| compound | symmetry | expt. | method | E_form [eV/atom] |
|---|---|---|---|---|
| orthorhombic FeHfTa₄O₁₃ | Amm2 | - | PBE | -2.72 |
| tetragonal AlVO₄ | I4₁md | - | r2SCAN | -2.77 |
| hexagonal Ta₃C₂P | P6₃/mmc | - | r2SCAN | -0.74 |
| NaCrTc2O6 | R3 | - | r2SCAN+U | -1.90 |
| Ba2ScOsO6 | Fm-3m | - | r2SCAN | -2.79 |
| Fe3Co5C | R3m | - | r2SCAN | 0.14 |
| triclinic AsI₃ | P1̄ | AsI3 (D0_5, trigonal, R-3): formation enthalpy -58.2 kJ/mol (298 K) | r2SCAN+D4 | -0.19 |
| trigonal Mg(ClO₄)₂ | P3̄ | Mg(ClO4)2 (P21/c): formation enthalpy -135.97 kcal/mol (298 K) | vdW-DF-cx | -0.52 |
| Mn2OsVO6 | P1 | - | r2SCAN+U | -1.90 |
| Bi2Fe2Mo2O13 | P312 | - | r2SCAN | -1.65 |
| Gd3IrAuIn | P3m1 | - | r2SCAN | -0.70 |
| cubic Cs₃Mn₂O₅ | I2₁3 | - | r2SCAN+U | -1.62 |